Calculated properties

Compound  Symmetry  Method  Formation energy [eV/atom]
tetragonal HfMnSi (hafnium manganese silicide)  I4/mmm, no. 139  r²SCAN  -0.66
Ba2RhSn2  C2/m  r²SCAN  -0.67
cubic intermetallic TaNbWRu  F-43m, no. 216  r²SCAN  -0.26
LiCdPS4  I-4  r²SCAN  -0.75
Y2Au4Zn3In  P-4m2  r²SCAN  -0.56
monoclinic Sc2Fe2GeSiC  Cm, no. 8  r²SCAN  -0.55
tetragonal Mg2SiSe4  I-42m, no. 121  r2SCAN+rVV10  -1.03
orthorhombic intermetallic Sr5In  Cmmm, no. 65  r²SCAN  -0.14
orthorhombic BaPuTi2O6 (barium plutonium titanium oxide)  Pmmm, no. 47  r2SCAN+U  -3.39
TiRhPtIn  I-4m2  r²SCAN  -0.79
orthorhombic intermetallic Pd6AuAl2  Fmmm, no. 69  r²SCAN  -0.56
tetragonal intermetallic CaScMg  P4/nmm, no. 129  r²SCAN  -0.02
trigonal CsGdW2O8 (cesium gadolinium tungsten oxide)  P-3m1, no. 164  r²SCAN  -2.70
orthorhombic intermetallic ScHfCo2Al4  Amm2, no. 38  r²SCAN  -0.51
orthorhombic Ag3PdF6 (silver palladium fluoride)  Fmmm, no. 69  r²SCAN  -1.26
rhombohedral InSnSe2 (indium tin selenide)  R-3m, no. 166  r2SCAN+rVV10  -0.47
hexagonal SrPt3ZnB (strontium platinum zinc boride)  P6/mmm, no. 191  r²SCAN  -0.81
orthorhombic intermetallic V3Ru3Rh2  Pmmm, no. 47  r²SCAN  -0.25
monoclinic KAcPtO3 (potassium actinium platinum oxide)  C2/m, no. 12  r²SCAN  -2.12
monoclinic RbZnInBr4 (rubidium zinc indium bromide)  P21/m, no. 11  r2SCAN+rVV10  -1.23
tetragonal Sr2NiPd3Sb4 (strontium nickel palladium antimonide)  P-4m2, no. 115  r²SCAN  -0.74
tetragonal intermetallic Nb2Co2InBi  I-42d, no. 122  r²SCAN  -0.06
monoclinic NaTlTiO3 (sodium thallium titanium oxide)  C2/c, no. 15  r²SCAN  -2.35
V2NiGa  P4/mmm  r²SCAN  -0.29